Computed values

glassy Mg0.29Zn0.29Ga0.23Hf0.19O1.305 by r2SCAN with HSE06's shift (remark: a learned potential made the glass) => n(633 nm) 1.903
amorphous Zr37Al34Ta29 oxide by r2SCAN+rVV10 (remark: a learned potential made the glass) => material density 5.744 g/cm³, Young's modulus E 126 GPa, cation coordination number (mean) 5.65, avg. bond length 2.003 Å, formation energy E_f -3.30 eV/atom
glassy Ti0.72Zr0.28O2 by r2SCAN+rVV10 (remark: a learned potential made the glass) => material density 4.379 g/cm³, Young's modulus E 126 GPa, cation coordination number (mean) 5.93, avg. bond length 2.004 Å, formation energy E_f -3.40 eV/atom
glassy Ti0.67Ge0.33O2 by r2SCAN+rVV10 (remark: a learned potential made the glass) => material density 3.840 g/cm³, Young's modulus E 78.0 GPa, cation coordination number (mean) 4.96, avg. bond length 1.877 Å, formation energy E_f -2.75 eV/atom
glassy Si0.76B0.24OxNy (N/(N+O) = 0.12) by DFT-r2SCAN (remark: a learned potential made the glass) => static relative permittivity 3.90
glassy As0.5Se0.5 by r2SCAN+rVV10 (remark: a learned potential made the glass) => material density 4.455 g/cm³, Young's modulus E 16.9 GPa, CN_avg 2.50, avg. bond length 2.442 Å, formation energy E_f -0.00904 eV/atom
Ta<sub>0.59</sub>Hf<sub>0.41</sub>O<sub>2.29</sub> glass by DFT-r2SCAN (remark: a learned potential made the glass) => static relative permittivity 17.9
glassy Si0.33Sr0.29B0.21Al0.17O1.52 by DFT-r2SCAN (remark: a learned potential made the glass) => static relative permittivity 7.48
glassy Ge27Sb17Te56 by r2SCAN with HSE06's shift (remark: a learned potential made the glass; this method failed a lab check: Tauc gap, between like materials) => calculated optical band gap (Tauc) 0.532 eV
glassy Ta0.23Nb0.05Te0.72O2.14 by r2SCAN with HSE06's shift (remark: a learned potential made the glass) => calculated optical band gap (Tauc) 3.49 eV, n(633 nm) 2.189
glassy Hf0.75Si0.25O2 by r2SCAN with HSE06's shift (remark: a learned potential made the glass) => calculated optical band gap (Tauc) 5.69 eV, n(633 nm) 1.941
glassy Sn0.77Ga0.14Hf0.09O1.93 by r2SCAN with HSE06's shift (remark: a learned potential made the glass) => calculated optical band gap (Tauc) 2.53 eV, n(633 nm) 2.075
glassy La0.5Al0.38Si0.07Ti0.05O1.56 by a learned potential => mass density ρm 4.833 g/cm³, number density 68.35 atoms/nm³, mean coordination number (CN) of cations 5.656
glassy In0.62Al0.25Ga0.08Zn0.05O1.475 by DFT-r2SCAN (remark: a learned potential made the glass) => static relative permittivity 13.2
glassy Sn0.61Zn0.2Hf0.19O1.8 by r2SCAN with HSE06's shift (remark: a learned potential made the glass) => calculated optical band gap (Tauc) 2.77 eV, n(633 nm) 2.059
glassy Hf0.72Y0.17Zr0.11O1.915 by r2SCAN with HSE06's shift (remark: a learned potential made the glass) => calculated optical band gap (Tauc) 5.39 eV, n(633 nm) 2.111